{"formula": "Si6As5P", "case": "sheet", "xc": "PET-OMAD-S (machine-learned potential)", "energy of mixing from SiP and SiAs as such sheets [meV/atom]": 2.040}
{"formula": "Si3AsP2", "case": "sheet", "xc": "LDA", "remark": "doubtful: it includes the strain energy of another functional's geometry", "energy of mixing from SiP and SiAs as such sheets [meV/atom]": 4.548}